Computed values

Calculations on Y substituting for Zr (site 1 of 2) in HfZr3O8 (space group I-42m) (1 in 12) with GGA-PBEsol yield an energy of substitution of 2.3 eV. Calculations on an Ag_Mg center in ordered Mg0.5Cd0.5Te (space group P-4m2) (substitution level 1/8) with GGA-PBEsol yield a unit-cell parameter a of 4.572 Å, a unit cell dimension c of 6.432 Å, an avg. dopant–NN distance (4 neighbors) of 2.733 Å and a relative change in volume per atom of -0.644 %.